With r2SCAN on HSE06 geometries, we obtain for magnesium at the aluminum position paired with nitrogen at the oxygen position in alpha-Al2O3 (charge +3, spin 1/2, about C1 symmetry, nucleus: Al with 6 O at 1.84 to 1.97 Å, 2.73 Å from the atom with the most spin) a quadrupole coupling constant CQ(²⁷Al) of 3.12 MHz and a Voronoi spin population of the atom of 0.008 electrons.

Calculations on calcium at the aluminum position paired with hafnium at the aluminum position in AlN (charge -1, spin 1/2, about C1 symmetry, nucleus: Al with 4 N at 1.87 to 1.90 Å, 5.33 Å from the atom with the most spin) with HSE yield a quadrupole coupling constant CQ(²⁷Al) of 2.25 MHz, a nuclear quadrupole coupling asymmetry η of 0.83, a Voronoi spin population of the atom of 0.009 electrons, a spin-up minus spin-down s occupation in the atom's PAW sphere of 0.003 electrons and a l = 1 component of the spin population in the atom's PAW sphere of 0.003 electrons.